Computed values

## AlFeO3 [No. 161]
r2SCAN meta-GGA results
remark: not the ground state
largest single-site spin moment (m_max): 4.080 μB